Calculations on Ge2SbSe3 (P21/m) with rMS-RPBEl (remark: doubtful: it includes the strain energy of another functional's geometry) yield a ΔEf of -0.08 eV atom⁻¹.
With DFT (LDA), we obtain for an In₆P₅As(100) slab (C2, #5) (film thickness 18.8 Å) an electron affinity (EA) of 4.61 eV.
With HSE12, we obtain for the (001) facet of SrZrO₃ (strontium zirconate) (C2/c, #15) (film thickness 11.1 Å) a calculated smallest valence-to-conduction band gap at the same k-point of 5.169 eV.
With r2SCAN+D3(BJ), we obtain for Ge₂VF₈ (C2/m, #12) a maximum atom-resolved spin moment of 0.835 μ_B.
With DFT-r2SCAN, we obtain for the (100) surface of YPtAu2 (I4/mmm) (8.1 Å film) a density of electronic states g(E) within roughly 0.2 eV on either side of the Fermi level of 0.465 states/eV per atom.
With DFT-HSE06, we obtain for InAl₉Ga₂P₆Sb₆ (P1, #1) (mid pair) (remark: doubtful: the reference from which the result counts may be unsound) a pair interaction energy (negative = attractive) of 0.100 eV.
Calculations on the Nb_Mn[0] defect (site 1 of 4) in IrMn₈Nb₃ (P3m1, #156) (periodic cell with 36 atoms) with DFT-r2SCAN yield a density of electronic states g(E) within roughly 0.4 eV on either side of the Fermi level of 1.145 states/eV per atom.
Calculations on the (010) surface of Bi3SbTe2 (C2/c) (20.9 Å film) with vdW-DF-cx (remark: doubtful: it includes the strain energy of another functional's geometry) yield a surface energy γ of 0.46 J m-2.
Calculations on the V_Ni[0] defect in NiRu₂Mo (P4/mmm, #123) (32-atom cell, chemical potentials of the pure elements) with DFT-r2SCAN yield an energy of formation of 2.86 eV.
Calculations on the Hg_Mg defect in Cu₄La₂MgSi₃ (P4̄m2, #115) (1 in every 4 substituted) with DFT-r2SCAN yield a density of electronic states g(E) within roughly 0.4 eV on either side of the Fermi level of 0.414 states/eV per atom.
With optB88-vdW, we obtain for the V_Zr[0] defect in InNiZrSe₃ (Cmcm, #63) (periodic cell with 36 atoms) a density of electronic states g(E) within roughly 0.4 eV on either side of the Fermi level of 0.631 states/eV per atom.
Calculations on the La_Ti defect in δ′-dititanium nitride (1 in every 20 substituted) with SCAN+rVV10 (remark: doubtful: it includes the strain energy of another functional's geometry) yield a substitution energy of 3.43 eV.
With DFT-HSE06, we obtain for the Ga_In defect in InTi₂ (Cmcm, #63) (1 in every 12 substituted) a substitution energy of -0.48 eV.
With DFT-PBEsol, we obtain for an Al₄GaAs₃Sb₂(100) slab (I4̄m2, #119) (film thickness 4.2 Å) an electron affinity (EA) of 3.89 eV.
Calculations on Nb₈N (P4₂/mnm, #136) with GAM yield a density of electronic states g(E) within roughly 0.4 eV on either side of the Fermi level of 0.917 states/eV per atom.
With DFT-r2SCAN, we obtain for the (100) surface of SrCu2AsSb (P4/nmm) (8.8 Å film) (remark: doubtful) a density of electronic states g(E) within roughly 0.2 eV on either side of the Fermi level of 0.476 states/eV per atom.
Calculations on a RhNaRb₂Cl₆(101̄0) slab (P3̄m1, #164) (film thickness 6.0 Å) with DFT-r2SCAN yield an E_vac − E_VBM of 5.57 eV.
With r2SCAN+SOC, we obtain for the P_Se defect in SnAg₂BaS₃Se (P1, #1) (1 in every 4 substituted) (remark: doubtful: it includes the strain energy of another functional's geometry) a substitution energy of 1.65 eV.
Calculations on a sheet of Nb2Sn3S6Se4 (Cm) (1 layer) with MACE-MPA-0+D3(BJ) (machine-learned potential) yield a cleavage energy Ecl of 0.44 J m-2.
Calculations on the Pd_In[0] defect in InCu₂Pd (P4/mmm, #123) (32-atom cell, chemical potentials of the pure elements) with r2SCAN+D3(BJ)-ATM (remark: doubtful) yield an energy of formation of 0.03 eV.
Calculations on SrCa2Ni9 (R-3m) with DFT-PBEsol yield a net magnetic moment μ of 0.19 μB/atom.
Calculations on W substituting for Sc in ScTe2 (C2/m) (1 in 10) with r2SCAN+SOC (remark: doubtful: it includes the strain energy of another functional's geometry) yield a substitution energy of 4.71 eV.
Calculations on a Ni₅Ta(100) slab (Cmmm, #65) (film thickness 7.2 Å) with PET-OMat-S (machine-learned potential) yield a surface energy γ of 2.47 J m-2.
Calculations on In₅P₂AsSb₂ (F222, #22) with DFT-PBEsol yield a calculated energy gap between occupied and unoccupied states of 0.000 eV.